Simulation summary

## monoclinic NaLiTaNbO6 in No. 5
MACE-MPA-0+D3(BJ) (machine-learned potential) results
remark: doubtful: the cell and its end members may not have kept one structure
formation energy referenced to the C2 phases of Li2TaNbO6 and Na2TaNbO6: 0.672 meV atom⁻¹